DFT results

Cu2YAs2O4Te2 [No. 12] | DFT (r2SCAN) | states at Fermi level with spin-orbit coupling 0.18 per eV per atom
Ba4LiSb3O12 [No. 229] | hybrid DFT (HSE06) | calculated band gap 3.51 eV